the study of a defect (r2SCAN, against HSE06's band edges, with one trapped carrier's self-interaction removed) run on brownmillerite Sr2In2O5 in No. 46, substitutional sodium on the strontium site (Na_{Sr}) finished: defect formation energy for a midgap Fermi level, minimized over the allowed atomic chemical potentials = 0.87 eV
r2SCAN run on O32 Sr23 Yb1 Zr4 in No. 65 finished: mass per unit volume = 4.91 g cm⁻³, energy relative to competing phases = 26 meV per atom, cohesive energy = 5.78 eV atom⁻¹
r2SCAN run on As2 Ba2 P1 Pt4 in No. 119 finished: mass per unit volume = 10.72 g cm⁻³, energy relative to competing phases = 67 meV per atom, cohesive energy = 4.90 eV atom⁻¹, DOS at the Fermi level = 0.61 per eV per atom
r2SCAN+rVV10 run on Ac4 As1 Te3 in No. 65 finished: shear modulus = 29 GPa, Young's modulus E = 74 GPa
r2SCAN run on (101) La1 Pt1 Zr1 surface in No. 62 finished: γ_surf = 1.06 J m-2
the study of doping limits (r2SCAN, against HSE06's band edges) run on CdZn2S3 in Cc finished: n-type doping limit below the conduction band minimum = -0.20 eV, Fermi-level limit for hole doping, measured upward from the top of the valence band = -0.17 eV, higher of the two doping limits, each measured into the gap from its band edge = -0.17 eV
r2SCAN run on Ca1 La2 O6 Sn1 in No. 148 finished: vertical energy gap from the conduction band edge to the next band up = 0.12 eV, minimum VB1–VB2 splitting over states near the VBM = 0.29 eV, minimum eigenvalue of the hole effective-mass tensor = 1.29 m_e, largest principal effective mass of holes = 2.11 m_e, abs(Ev↑ − Ev↓) = 0.00 eV, splitting between the top two valence bands at the VBM = 0.43 eV
r2SCAN run on Ca3 O7 Pb2 in No. 36 finished: net magnetic moment μ = 0.00 μB/atom
r2SCAN run on Mg3 O4 Sr1 in No. 221 finished: shear modulus = 93 GPa, Young's modulus E = 226 GPa
r2SCAN+rVV10 run on Bi2Te3 in C2/m, (20-1) surface finished: ionization energy = 4.85 eV; vs measured: Bi2Te3 (R-3m): ionisation energy = 5.3 eV (photoemission threshold)
r2SCAN run on N3 W2 in No. 8 finished: shear modulus = 197 GPa, Young's modulus E = 481 GPa
r2SCAN run on H2 O13 Ti6 in No. 12 finished: self-trapped electron level depth = 0.88 eV, self-trapping energy of the electron polaron = 0.36 eV, depth of the self-trapped electron level on Ti = 0.88 eV